GFN1-xTB (tight binding) run on InB3N2As2 [R3m], at 8 GPa finished: calculated band gap = 0.00 eV
PBEsol run on Ca3Zr3Sn2C2 [P-4m2, tetragonal], biaxially strained by -0.5% in the (100) plane finished: volume = 20.4 Å³ per atom
PBEsol run on CsCuO2 [Cmcm], +0.75% biaxial strain in the (001) plane finished: lowest optical phonon at the zone centre (negative if imaginary) = 54.10 cm⁻¹
PBEsol run on ScInAl4N6 [Cm, monoclinic], +1.5% (010) biaxial strain, out-of-plane dimension fixed finished: mean distance to the nearest neighbour = 1.952 Å, shortest distance from N to its first shell of neighbours = 1.910 Å, longest distance from N to its first shell of neighbours = 2.203 Å
WC run on Ru2Co5Ge2Si2 [P3m1, trigonal] (remark: doubtful: it includes the strain energy of another functional's geometry) finished: formation energy = -0.17 eV per atom
PBEsol run on alpha-LiAlO2, biaxially strained by +1.5% in the (0001) plane finished: static dielectric constant = 12.2
PBEsol run on Mg2OsH6 [Fm-3m, cubic], biaxially strained by +1.5% in the (111) plane finished: static dielectric constant = 17.5
PBEsol run on ordered TaW1.5Mo0.5 [Cmm2, orthorhombic] finished: formation energy = -0.04 eV per atom
PBE+U run on Ba4Ni2Ga2O9 [Fmmm, orthorhombic] finished: net magnetic moment = 0.00 μB per atom
r²SCAN run on TiRu3Al6 [Amm2, orthorhombic], at a pressure of 20 GPa finished: volume = 12.8 Å³ per atom
PBE run on CoPtNi [Imm2, orthorhombic], biaxially strained by -1% in the (001) plane finished: density of states within about 0.2 eV of the Fermi level = 0.948 states/eV per atom, mean Fermi velocity = 3.258 10⁵ m/s, spin polarisation near the Fermi level = -62.23 %, largest spin moment on one atom = 1.951 μB, energy relative to the unstrained cell = 3.283 meV/atom, mean in-plane stress, positive in tension = -3.783 GPa
MACE-MPA-0 (machine-learned potential) run on Fe5Ni2 [C2/m, monoclinic] finished: volume = 11.6 Å³ per atom
LDA run on InCuAl2O4 [P-6m2, hexagonal] finished: volume = 10.5 Å³ per atom
PET-OMAD-S (machine-learned potential) run on ZrGeSiN4 [I212121, orthorhombic] finished: lowest optical phonon at the zone centre (negative if imaginary) = 94.52 cm⁻¹
r²SCAN run on ordered Ge0.5Si0.5SSe [P1, triclinic], P1 atomic arrangement with 58% mixed pairs finished: formation energy = -0.49 eV per atom
PBE run on LiNbO3 [C2/m, monoclinic] finished: calculated band gap = 3.63 eV [experiment: LiNbO3 (R3c): band gap 4.0 eV (approximate)]
PBE+D4 run on Ga4Al3N4As3 [Cm] finished: volume = 15.2 Å³ per atom
RPBE run on PtPd5Ge2Si [Pm, monoclinic] (remark: doubtful: it includes the strain energy of another functional's geometry) finished: formation energy = -0.52 eV per atom
HSE03 run on SnO [Pmn21, orthorhombic], biaxially strained by -1% in the (010) plane finished: calculated band gap = 1.91 eV [experiment: unstrained SnO (P4/nmm): band gap 0.7 eV (indirect, optical absorption)]
PBEsol run on SnPbSi [Cm, monoclinic] finished: volume = 31.0 Å³ per atom
GFN1-xTB (tight binding) run on Si3C2Ge [Cm], at 3 GPa finished: density of states within about 0.4 eV of the Fermi level = 0.197 states/eV per atom
PET-OMAD-S (machine-learned potential) run on ordered Sn0.2Si0.8C [Cm, monoclinic] finished: formation energy = -0.01 eV per atom
CHGNet 0.3.0 (machine-learned potential) run on SrScCu10 [P6/mmm, hexagonal] finished: volume = 15.0 Å³ per atom
PBE run on WO3 [Pm-3m], -4.5% uniaxial strain along [001] (remark: doubtful) finished: hole mass (harmonic mean over directions) = 1.752 m_e